Computed values

Q: What does GGA-PBE give for a (100) film of MgF2 (about 9 Å thick, with Cl for the outermost F)?
A: The average nearest-neighbor distance ⟨d_NN⟩ is 2.064 angstrom, the thickness between the outermost atoms is 10.06 angstrom and the nearest-neighbour distance from a substitution site to the rest of the slab is 2.332 angstrom.

Q: What does HSE06@PBE give for rhombohedral CsLaAsCl (R3m)?
A: The calculated largest energy gap near the Fermi level is 2.569 eV and the calculated energy gap between occupied and unoccupied states is 2.569 eV.